Computed values

crystal	system	functional	remark	result
an O vacancy near the interface of amorphous SiO2 on amorphous InGaZnO4	5.6 Å into the amorphous SiO2 from interface 1	HISS	one site in one model; one charge is only metastable; the same calculation in HSE06 missed its lab check	Fermi level above the amorphous InGaZnO₄ VBM at which charge states +2 and +1 have equal formation energy 3.97 eV; Fermi level above the amorphous InGaZnO₄ VBM at which charge states +1 and 0 have equal formation energy 4.44 eV
O vacancy with added S near the amorphous Al₂O₃/amorphous InGaZnO₄ interface	0.7 Å into the a-InGaZnO₄ from interface 2	TASK	one site in one model; the glass itself may hold the carrier; includes a wider rearrangement of the stack; an unsure charge correction; the same calculation in HSE06 missed its lab check	Fermi level above the amorphous InGaZnO₄ VBM at which charge states +4 and 0 have equal formation energy 0.91 eV
O vacancy in the vicinity of the a-InGaZnO₄/a-HfO₂ interface	2.4 Å from interface 1 in a-InGaZnO₄, coordinated by 1 Ga, 2 In and 1 Zn	r²SCAN	one site in one model; one charge is only metastable; the glass itself may hold the carrier; includes a wider rearrangement of the stack; the same calculation in HSE06 missed its lab check	Fermi level above the amorphous InGaZnO₄ VBM at which charge states +1 and 0 have equal formation energy 1.53 eV